orthorhombic Ga7AlSb8 [#38], silicon-on-gallium substitution (Si_Ga) (site 3 of 4), 1 in 14 | r2SCAN (remark: doubtful) | substitution energy E_sub 1.33 eV
monoclinic Y4CuSeS2 [#10], tellurium-on-selenium substitution (Te_Se), 1 in 4 | r2SCAN | substitution energy E_sub 1.38 eV
tetragonal Nb3Au2 [#139], copper-on-gold substitution (Cu_Au), 1 in 10 | HSE06 | substitution energy E_sub 0.46 eV
trigonal Sc3ZrSn2N2 [#156], niobium-on-zirconium substitution (Nb_Zr), 1 in 4 | BEEF-vdW (remark: doubtful: it includes the strain energy of another functional's geometry) | substitution energy E_sub 1.06 eV
orthorhombic HfPtGe [#62], tin-on-germanium substitution (Sn_Ge), 1 in 8 | PBEsol | substitution energy E_sub 1.08 eV
rhombohedral Ba4IrO6 [#167], rubidium-on-barium substitution (Rb_Ba) (8-fold site), 1 in 16 | PET-OMat-S (machine-learned potential) | substitution energy E_sub 2.48 eV
BaAuZn2Ge [I4mm], Cd substituting for Au, 1 in 5 | BEEF-vdW | substitution energy E_sub 0.76 eV
Bi4As3 [R-3m], Pb substituting for Bi (3-fold site), 1 in 16 | r2SCAN | substitution energy E_sub -0.36 eV
IrGe2 [Fm-3m], Sb substituting for Ge, 1 in 16 | HSE06 | substitution energy E_sub 0.06 eV
tetragonal In5GaP4As2 [#115], antimony-on-phosphorus substitution (Sb_P) (next to 4 In), 1 in 8 | PBEsol | substitution energy E_sub 0.58 eV
tetragonal AgZn2GaO4 [#121], magnesium-on-silver substitution (Mg_Ag), 1 in 4 | HSE06 (remark: doubtful: it includes the strain energy of another functional's geometry) | substitution energy E_sub -3.69 eV
PdNi3GeSi3 [R3], Au substituting for Pd, 1 in 4 | r2SCAN | substitution energy E_sub 2.16 eV
trigonal Ca2Bi2Se5 [#164], magnesium-on-bismuth substitution (Mg_Bi), 1 in 8 | HSE06+D3(BJ) (remark: doubtful: it includes the strain energy of another functional's geometry) | substitution energy E_sub -0.84 eV
monoclinic Ag4HgGe2S7 [#9], copper-on-silver substitution (Cu_Ag) (site 2 of 4), 1 in 8 | PET-OMat-S (machine-learned potential) | substitution energy E_sub -0.22 eV
tetragonal Cs2PdH2 [#139], strontium-on-cesium substitution (Sr_Cs), 1 in 10 | PET-OMat-S (machine-learned potential) | substitution energy E_sub -0.63 eV
corundum-type indium(III) sulfide, iridium-on-indium substitution (Ir_In), 1 in 12 | HSE06 (remark: doubtful: it includes the strain energy of another functional's geometry) | substitution energy E_sub 0.61 eV
MgLa2CBi [P4/mmm], In substituting for Mg, 1 in 6 | HSE06 | substitution energy E_sub 0.62 eV
tetragonal SrRhPdP2 [#119], lithium-on-palladium substitution (Li_Pd), 1 in 5 | r2SCAN+SOC (remark: doubtful: it includes the strain energy of another functional's geometry) | substitution energy E_sub -0.39 eV
RhCo2Ni3Al6 [Amm2], Ga substituting for Co (site 2 of 2), 1 in 4 | PBEsol | substitution energy E_sub 1.81 eV
B2 ruthenium aluminide, niobium-on-aluminum substitution (Nb_Al), 1 in 16 | AM05 (remark: doubtful: it includes the strain energy of another functional's geometry) | substitution energy E_sub -0.20 eV
tetragonal yttrium niobate, manganese-on-niobium substitution (Mn_Nb), 1 in 10 | r2SCAN | substitution energy E_sub 5.19 eV
HInO2 [P213], Tl substituting for In, 1 in 8 | PBEsol | substitution energy E_sub 2.37 eV
tetragonal AgZn2Ga [#123], copper-on-zinc substitution (Cu_Zn), 1 in 16 | BEEF-vdW (remark: doubtful: it includes the strain energy of another functional's geometry) | substitution energy E_sub -0.15 eV
tetragonal CaMgY2 [#99], tungsten-on-calcium substitution (W_Ca), 1 in 8 | SG4 | substitution energy E_sub 2.96 eV